Calculated properties

When C interstitial at the (111) intrinsic stacking fault in Pt (platinum) (Fm-3m, no. 225) is calculated with r²SCAN, the Bader charge of C (on the lowest site in the fault) is -0.25 e, the distance from C to its nearest atom (on the lowest site in the fault) is 1.916 Å, the Bader charge of C (far from the fault) is -0.25 e, the distance from C to its nearest atom (far from the fault) is 1.913 Å and the relaxation volume (far from the fault) is 11.1 Å³.
We ran rev-vdW-DF2 on Si(CH3)(CHCH2) adsorbed on Al-terminated θ-CuAl2(001) (remark: this method missed its lab check) and found that its formation energy (against CH4(g), SiH4(g) and H2(g)) is 1.45 eV.